DFT results

BeV2O4 [I41/a] was studied in r²SCAN+U, where its shear modulus equals 117 GPa and its Young's modulus equals 294 GPa.